Simulation summary

At the r²SCAN+rVV10 level, an isolated slab with 8 metal-atom layers built from bulk P42/nmc ZrO2 in the (100) orientation (indexed on a 3.6 × 3.6 × 5.2 Å cell, with 1 × (3 O replaced by 2 N) on each face per 37 Å² cell) (remark: not checked against measurements; it may have no barrier to the lower form; only metastable) shows an avg. bond length of surface O (CN = 2) of 2.04 angstrom, an average Bader charge of surface O_2c of -1.35 e, an avg. bond length of surface O (CN = 3) of 2.13 angstrom and an average Bader charge of surface O_3c of -1.33 e. According to PBEsol on HSE06 geometries, antimony at the silicon position (Sb_Si) in beta-silicon nitride (charge 0, spin 1/2, about Cs symmetry, nucleus: N with 3 Si at 1.71 to 1.74 Å, 4.54 Å from the atom with the most spin, mean of 2 alike) (remark: this charge is never the stable one) has an a_iso(¹⁴N) of 5.32 MHz, a ¹⁴N anisotropic hyperfine constant b (A∥ = a + 2b) of 0.42 MHz, a ¹⁴N quadrupole coupling constant e²qQ/h of -1.93 MHz and a spin density integrated over the atom's Voronoi cell of 0.010 electrons. According to transition-state theory on optB88-vdW//r²SCAN+rVV10, the reaction [CH2O]* + Hf(MeCp)2Me(OMe) → Me* + [CH2O]Hf(MeCp)2(OMe)* (Hf(MeCp)2Me(OMe) = methoxo(methyl)bis(methylcyclopentadienyl)hafnium) at a full inhibitor layer of trimethoxy(propyl)silane (bound by Si(nPr)(OMe)3 → SiC5H13O2* + CH2O* + ½ H2; 2.0 per nm²) on bare W(110) surface (1.48 nm² cell, gas at 10 Pa) (remark: not checked against measurements; from a constrained structure, not a true saddle; the product can fall back, so it assumes a further step that takes 1 s; with estimated vibrations) has a base-10 logarithm of the per-site net rate in s⁻¹ at 150 °C, assuming no competing reactions of -13.9, a base-10 logarithm of the per-site net rate in s⁻¹ at 250 °C, assuming no competing reactions of -14.0 and a base-10 logarithm of the per-site net rate in s⁻¹ at 350 °C, assuming no competing reactions of -14.5. At the ωB97M-V/SMD//B3LYP-D4 with no outer waters level, the aqueous conversion of [Ru(HO2)(OH)3(H2O)2] (octahedral, triplet, ligand bound by 1 O, protonated at O) to [Ru(HO2)(OH)3(H2O)2] (octahedral, singlet, ligand bound by 1 O, protonated at O) (ligand, in any protonation state: peroxide) (remark: not checked against measurements) shows a standard Gibbs energy change at 25 °C of 15.5 kJ/mol. At the r2SCAN level, an O atom (bonded to 2 Ga and 1 Zn at 1.83 to 1.96 Å) in amorphous InGaZnO4 of low density (5.24 g/cm³) (defect-free, quenched sample 1) (remark: such values missed their lab check; a learned potential made the glass) shows a C_Q (e²qQ/h) of ¹⁷O of 5.13 MHz and an EFG asymmetry parameter η of 0.71. At the r²SCAN+rVV10 level, a 180° domain wall lying on (10-10) in R3c LiNbO3 (the X wall, at +2% biaxial strain across the polar axis) (remark: not checked against measurements; the cell's two walls differ) shows a domain wall formation energy per unit area of 185.4 mJ/m², a Peierls barrier of the domain wall per unit area of 18.4 mJ/m² and a field needed to eliminate the energy barrier to moving the whole wall at 0 K of 2.1 MV/cm. At the scalar-relativistic r²SCAN level, a neutral Pd atom interacting with a neutral In atom in vacuum (lowest electronic state found, spin-unrestricted) shows an expectation value of the total spin-squared operator S² at r = 0.8 Å of 0.76, an expectation value of the total spin-squared operator S² at r = 0.9 Å of 3.76, an expectation value of the total spin-squared operator S² at r = 1 Å of 3.76, an expectation value of the total spin-squared operator S² at r = 1.1 Å of 3.76, an expectation value of the total spin-squared operator S² at r = 1.2 Å of 3.76 and an expectation value of the total spin-squared operator S² at r = 1.3 Å of 0.77. According to RPBE//rev-vdW-DF2, the reaction Ir(MeCp)(chd)* → Ir(cyclo[CH2CHCHCHCHCH])(MeCp)* + H* on Ir(111) precovered with 3.7 NH per nm² (1.61 nm² cell, chd: 1,3-cyclohexadiene) (remark: the barrier may be too high, as the path starts above the reactants' lowest state; the layer rearranges into a higher form than its reference, and a lower one may exist; the search may have missed a lower arrangement of the layer; it binds differently on the clean surface) has a TS energy shift, covered minus clean surface, gas-referenced of 1.48 eV. At the r2SCAN level, an In atom (with a share of the trapped electrons; neighbours O at 2.06, 2.06 and 2.09 Å; nearest metal In at 3.23 Å; 2.96 Å from the defect) at interstitial H (charge -1; as a hydroxyl; nearest metals In at 2.6 Å, In at 2.6 Å, In at 2.8 Å, In at 2.9 Å and In at 3.0 Å) in amorphous form of In2O3 (remark: not checked against measurements; a learned potential made the glass; it may ionize in a larger cell; metals trap two of the electrons, and in HSE06 such forms are almost never as stable as charge +1; includes a lasting rearrangement of the glass; without the cell's charged background, about 0.2 eV higher per unit of positive charge; with the core hole its sign may differ) shows an initial-state chemical shift of the In 1s binding energy from its mean in the defect-free film of 0.66 eV and an In 1s binding energy shift in the initial-state approximation, relative to the same atom without the defect of 0.44 eV. According to B3LYP-D4/C-PCM, the third intermediate in the aqueous cleavage of the Si-N bond of Si(NH2)3-N(SiH3)2 (a cluster model of silicon nitride) by water (helped by H2SO4) (3 further explicit waters, etchant at 1 mol/L, its parts already together, associative path; at this point: adduct) has a Si-N bond distance (bond to the leaving group) of 1.987 angstrom, a new-bond length d(Si–O) of 1.640 angstrom and an angle subtended at the central atom by the added group and the leaving group of 87 °. According to rev-vdW-DF2, SiCl2N(C(CH3)(NCH3))(CH3)* → Me-amd* + SiCl2* on the Si-terminated CoSi2(111) surface (Me-amd: N,N'-dimethylacetamidinate) (remark: this method missed its lab check) has a barrier height from the adsorbed reactant to the transition state of 0.73 eV. According to LDA, anatase TiO2 with 2 Y for Ti and 1 W for Ti in 8 formula units (lowest arrangement found, stress-free, space group P1, the ideal anatase cell's axes a ≤ b) (remark: the same calculation in r2SCAN+rVV10 missed its lab check; the anatase cell is partly reconstructed; the cell is polar, so this may be a frozen ferroelectric's response) has a soft-mode frequency ωs in the a direction of 473 cm-1, a soft-mode frequency along the b axis of 36 cm-1, a soft phonon frequency for polarization along c of 36 cm-1, a relative weight of the soft mode in the phonon part of the permittivity (E ∥ a) of 0.09, a fractional soft-mode contribution to ε_ion along b of 0.77 and a ratio of the soft-mode dielectric strength to the ionic permittivity along c of 0.12.